Q: What does r²SCAN, from the optical spectrum give for Al4Ga4Mn4Y (No. 139) (wavelength: 555, thickness: 10)?
A: The plasma energy of the free electrons is 1.63 eV.

Task: estimate the Boltzmann equation in r²SCAN+rVV10 result for MgCd$_{2}$Te$_{3}$ (Cc, monoclinic).
Answer: ratio of the best direction's lattice thermal conductivity to the worst's at 300 K by the Boltzmann equation in r2SCAN 1.12, lattice thermal conductivity in its worst direction at 300 K by the Boltzmann equation in r2SCAN 3.30 W/(m K), mean width of the phonons, as a share of their frequency, in r2SCAN with dispersion forces at 300 K 1.8 % and mean lattice thermal conductivity at 300 K by the Boltzmann equation in r2SCAN 3.48 W/(m K)

Task: estimate the Boltzmann equation in r²SCAN+U result for MnO2 (P-31m) (remark: without scattering by spins).
Answer: ratio of the best direction's lattice thermal conductivity to the worst's at 300 K by the Boltzmann equation in r2SCAN+U 1.01, lattice thermal conductivity in its worst direction at 300 K by the Boltzmann equation in r2SCAN+U 37.54 W/(m K), mean lattice thermal conductivity at 300 K by the Boltzmann equation in r2SCAN+U 37.75 W/(m K) and mean lattice thermal conductivity in r2SCAN+U at 300 K in grains of 20 nm 9.84 W/(m K)
As measured, MnO2 (α, I4/m) has a thermal conductivity of 0.65 W/(m K) (300 K, n-type, hydrothermally synthesized sample).

Q: What does Boltzmann equation in r²SCAN give for PbTi$_{3}$O$_{7}$ (P2$_{1}$/m, monoclinic)?
A: The share of the lattice thermal conductivity that is tunnelling between modes at 300 K by the Boltzmann equation in r2SCAN is 28.44 %, the ratio of the best direction's lattice thermal conductivity to the worst's at 300 K by the Boltzmann equation in r2SCAN is 2.31, the lattice thermal conductivity in its worst direction at 300 K by the Boltzmann equation in r2SCAN is 1.80 W/(m K), the mean width of the phonons, as a share of their frequency, in r2SCAN at 300 K is 4.1 % and the mean lattice thermal conductivity in r2SCAN at 300 K is 2.81 W/(m K).

Q: What does an optimally tuned hybrid (PBE-based) give for Mg$_{2}$CdZn$_{2}$S$_{5}$ (Imm2, orthorhombic)?
A: The tuned share of exact exchange at short range is 29.7 % and the spread of the Wannier function that it's tuned on is 2.77 Å².

Q: What does RPA on RPBE's orbitals, for r²SCAN+rVV10's lowest face give for HgBiSb (R3m, rhombohedral)?
A: The surface energy by the RPA is 0.24 J/m².

Q: What does DFT (r2SCAN) give for Ca$_{2}$Rh$_{3}$Al (R$\bar{3}$m, rhombohedral)?
A: The volume is 17.7 Å³/atom.

Task: estimate the DFT-PBEsol result for CaCuIn$_{2}$ (Cmcm, orthorhombic).
Answer: density 6.43 g/cm³, energy above competing phases 17 meV/atom and states at Fermi level 0.31 per eV per atom

Task: estimate the phonons at Γ and the response to a field (r²SCAN) result for Ba3Sc(CO3)F7 (Cmcm).
Answer: polar phonon's effective energy 30 meV

Q: What does r²SCAN+rVV10 give for PbCu$_{2}$CdTe$_{2}$S$_{2}$ (C2, monoclinic)?
A: The shear modulus is 17 GPa and the Young's modulus is 48 GPa.

Q: What does DFT (r2SCAN) give for FeCoB (Fmmm, orthorhombic)?
A: The volume is 8.8 Å³/atom.

Task: estimate the DFT (r2SCAN) result for Cu$_{3}$Zn$_{2}$Al (Cmmm, orthorhombic).
Answer: product of λ and the phonons' mean square energy in r2SCAN 101 meV² and logarithmic mean energy of the phonons that couple in r2SCAN 13.7 meV

Q: What does DFT (r2SCAN) give for Sc3MoN4 (I-43m)?
A: The magnetic moment is 0.00 μB/atom.

Task: estimate the B3LYP result for GaAlP$_{2}$ (P$\bar{4}$m2, tetragonal).
Answer: formation energy -0.75 eV/atom

Task: estimate the hybrid DFT (HSE06) result for LiAlMo$_{2}$O$_{8}$ (P$\bar{1}$, triclinic).
Answer: theoretical band gap 5.33 eV

Q: What does rev-vdW-DF2 give for NbMoS$_{4}$ (Pm, monoclinic)?
A: The volume is 18.4 Å³/atom.

Task: estimate the the Boltzmann equation for a metal (on r²SCAN's electron-phonon coupling, with PBEsol's spin-orbit correction) result for CuTl$_{2}$P (R3m, rhombohedral).
Answer: mean free path of electrons at 300 K in r2SCAN, with any correction for spin-orbit coupling 5.5 nm, phonon-limited resistivity at 300 K 71.81 μΩ cm, resistivity at 300 K of a square wire 8 nm wide in r2SCAN, with any correction for spin-orbit coupling 68.8 μΩ cm, Drude lifetime of the electrons at 300 K in r2SCAN, with any correction for spin-orbit coupling 7.2 fs, ratio of the highest to the lowest resistivity by direction in r2SCAN, with any correction for spin-orbit coupling 27.87 and phonon-limited resistivity at 300 K along the best direction in r2SCAN, with any correction for spin-orbit coupling 48.73 μΩ cm

Task: estimate the DFT (r2SCAN) result for the RhIrB (210) surface (Pnma, orthorhombic).
Answer: surface energy 2.14 J/m2

Task: estimate the DFT (r2SCAN) result for the Ag$_{3}$Au$_{5}$ (221) surface (Cmmm, orthorhombic).
Answer: work function 4.86 eV

Task: estimate the DFT (r2SCAN) result for the Ni$_{8}$Rh$_{3}$ (010) surface (C2/m, monoclinic).
Answer: work function 4.87 eV

Task: estimate the r²SCAN+rVV10 result for Ti$_{5}$CN$_{4}$ (R$\bar{3}$m, rhombohedral).
Answer: ratio of the second-greatest to the greatest of the three principal plasma energies 1, share of sunlight that a flat surface absorbs 34 %, transmittance of daylight through a film 10 nm thick 66 %, plasmonic quality −ε1/ε2 at 633 nm 1.22, reflectance at 633 nm 61 % and contrast of the reflectance between polarisations at 633 nm 9 points

Task: estimate the r²SCAN+rVV10 result for YHfNi (P4/nmm, tetragonal).
Answer: volume 21.2 Å³/atom

Task: estimate the r²SCAN+U result for Gd$_{7}$Ti$_{8}$O$_{26}$ (P1, triclinic).
Answer: bulk modulus 127 GPa

Task: estimate the r²SCAN+rVV10 result for MgCdSn$_{2}$As$_{4}$ (I$\bar{4}$, tetragonal).
Answer: density 5.06 g/cm³, energy above competing phases 0 meV/atom and cohesive energy 3.08 eV/atom

Q: What does r²SCAN+U give for Sr$_{3}$Cr$_{2}$O$_{7}$ (I4/mmm, tetragonal)?
A: The volume is 12.2 Å³/atom.

Q: What does derived from AMSET without the carriers' screening of phonons (r²SCAN's bands fitted to HSE06's, with spin-orbit coupling), and from the phonons' Boltzmann equation (r²SCAN+rVV10) give for MgBe$_{2}$Te$_{3}$ (Cc, monoclinic)?
A: The peak figure of merit with holes at 900 K for the lattice scaled from 300 K is 0.273.

Q: What does Boltzmann equation in r²SCAN+rVV10, with Se's mass set to 135.8 give for MgCd3Se4 (P-43m) (temperature: 300, mass of: Se, mass: 135.8)?
A: The share of the lattice thermal conductivity that is tunnelling between modes at 300 K by the Boltzmann equation in r2SCAN, with one element's mass changed is 3.00 %, the share of the heat-carrying phonons' scattering that is by four-phonon collisions at 300 K by the Boltzmann equation in r2SCAN, with one element's mass changed is 27.0 %, the free path beyond which half of the heat is carried at 300 K by the Boltzmann equation in r2SCAN, with one element's mass changed is 85.6 nm, the lattice thermal conductivity along a at 300 K by the Boltzmann equation in r2SCAN, with one element's mass changed is 4.69 W/(m K), the lattice thermal conductivity along b at 300 K by the Boltzmann equation in r2SCAN, with one element's mass changed is 4.69 W/(m K) and the lattice thermal conductivity along c at 300 K by the Boltzmann equation in r2SCAN, with one element's mass changed is 4.69 W/(m K).

Q: What does r²SCAN+rVV10 give for the (130) surface of LaCu2Sb2 (Cmcm)?
A: The surface energy is 1.03 J/m2.

Q: What does DFT (r2SCAN) give for Ta$_{3}$Mn$_{2}$ (I4/mmm, tetragonal)?
A: The formation energy is -0.10 eV/atom.

Task: estimate the hybrid DFT (HSE06) result for MgGe(PO4)2 (C2/m).
Answer: theoretical least direct gap 5.65 eV

Task: estimate the r²SCAN+rVV10 result for SrZrSi2O7 (P21/c).
Answer: density 3.95 g/cm³, energy above competing phases 16 meV/atom and cohesive energy 6.80 eV/atom

Q: What does r²SCAN, with independent particles give for Bi$_{6}$VO$_{12}$ (R$\bar{3}$, rhombohedral)?
A: The film's extinction coefficient k at 193 nm is 1.39 and the film's refractive index n at 193 nm is 2.20.